First-principles data

[DFT (LDA)] MnFe (Pm-3m), Zn substituting for Mn, 6.25% Zn: spin polarisation in the vicinity of the Fermi level = 46.69 %, net spin magnetisation per cell = 42.1 Bohr magnetons, maximum spin magnetic moment on a single atom = 1.561 Bohr magnetons
[HSE03] GeSb2SeTe3 (R3m), sheet, 1 layer: theoretical VBM–CBM gap = 0.32 eV
[optB88-vdW] chalcopyrite ZnSnAs2 (I-42d), (110) surface, 8.3 Å film: specific surface energy = 0.68 J/m2
[DFT-PBEsol] Pd1 Rh1 (R-3m), (10-11) surface, 4.7 Å thick film: near-Fermi-level density of states (DOS, window half-width ≈ 0.2 eV) = 1.903 states/eV per atom
[DFT-r2SCAN] diamond-cubic Ge (Fd-3m), (111) surface, 13.0 Å film, hydrogen-capped: electron affinity (EA) = 3.78 eV
[DFT-PBE] L11 PtCu: near-Fermi-level density of states (DOS, window half-width ≈ 0.2 eV) = 0.437 states/eV per atom, average v_F = 7.243 10⁵ m/s
[r2SCAN+D3(BJ)] WMoSe3Te (P3m1), In substituting for W, 1 in 4: theoretical HOMO-LUMO gap = 0.000 eV
[MACE-MPA-0 (machine-learned potential)] Ag1 Au1 Na6 O4 (Cmmm): bulk modulus B_0 = 36 GPa
[DFT-PBE] Mg1 O4 Zn3 (I-42m): cell length a = 4.621 Å, cell parameter along the c axis = 9.237 Å
[PET-OMat-S (machine-learned potential)] ScNbSi4 (I4/mmm), neutral C interstitial, 24-atom cell, from the pure elements: E_form = 1.69 eV
[DFT-r2SCAN] RhCo (R-3m), (10-10) surface, 6.1 Å film: magnetic moment per atom = 1.54 μ_B/atom
[DFT-r2SCAN] LaScO3 (P21/m) (remark: doubtful: it includes the strain energy of another functional's geometry): formation enthalpy = -3.78 eV/atom